DFT results

## a Si dangling bond (backed by three O) near the interface of SiO2 on Si(001) (model 4), 3.3 Å into the amorphous SiO2 from interface 1, total charge 0, reaction: Si• + HF → Si-F + H
HISS results
remark: one path at one site in one model; not checked against measurements
ΔE(∞), reactants and products each at infinite separation: -1.12 eV

## a Si dangling bond (backed by three Si) near the interface of HfSiO4 on Si(001), 0.5 Å into the Si from interface 2, the lower (001) face of Si against HfSiO4, total charge 0, reaction: Si• + HCl → Si-Cl + H
HSE06 results
remark: one path at one site in one model; not checked against measurements
ΔE(∞), reactants and products each at infinite separation: 0.73 eV